First-principles data

Q: What does r2SCAN meta-GGA give for Cu3SiSe4 (I-42m)?
A: The cell volume per atom is 20.5 Å³/atom.

Q: What does r2SCAN meta-GGA give for Sr3Pd4Sn4 (C2/m)?
A: The Im ε_inter at ħω = 3 eV is 5.8 and the Im ε_inter at ħω = 5 eV is 5.4.